Calculated properties

* β-Si<sub>3</sub>N<sub>4</sub>, H<sub>i</sub>–B<sub>Si</sub> center, charge -1, spin 1/2, about C1 symmetry: r2SCAN on HSE06 geometries (remark: this charge is never the stable one) net spin on all the B atoms 0.00 electrons, net spin on all the H atoms 0.78 electrons, net spin on all the N atoms 0.22 electrons, net spin on all the Si atoms 0.00 electrons